Calculated properties

- CsSmSiS₄ (P2₁2₁2₁), P substitutional on Si: r2SCAN+rVV10 with HSE06 band edges emission FWHM at room temperature for hole capture in charge state -1 0.55 eV